DFT results

Within HSE12s, ordered Ta₀.₂Nb₀.₈ (#87) is found to have a D(E) averaged from about 0.2 eV below to about 0.2 eV above EF of 1.247 states/eV per atom.
Within GGA-PBEsol, the V₅Se₄ (101) surface (#87) (6.2 Å thick film) is found to have a D(E) averaged from about 0.2 eV below to about 0.2 eV above EF of 0.726 states/eV per atom.
Within GGA-PBEsol, the ZnMoNb₂ (110) surface (#123) (6.9 Å thick film) is found to have a D(E) averaged from about 0.2 eV below to about 0.2 eV above EF of 0.990 states/eV per atom.
Within r²SCAN+rVV10, the (11-20) surface of Ru4RhNi (P3m1) (4.0 Å film) is found to have a D(E) averaged from about 0.2 eV below to about 0.2 eV above EF of 1.728 states/eV per atom.
the Mo₂W₄Ta₃ (0001) surface (#164) (16.5 Å thick film) was studied in r²SCAN+SOC, where its D(E) averaged from about 0.2 eV below to about 0.2 eV above EF equals 0.640 states/eV per atom.
Within r²SCAN+rVV10, a 2D form of Zr₂HfSTe₅ (#8) (2-layer slab) is found to have a D(E) averaged from about 0.2 eV below to about 0.2 eV above EF of 0.185 states/eV per atom.
Within LDA, a sheet of TaPdTe2 (P21/c) (1 layer) is found to have a D(E) averaged from about 0.2 eV below to about 0.2 eV above EF of 0.496 states/eV per atom.
The (110) surface of TiTaMoIr (F-43m) (4.4 Å film) was studied in GGA-PBEsol, where its D(E) averaged from about 0.2 eV below to about 0.2 eV above EF equals 0.871 states/eV per atom.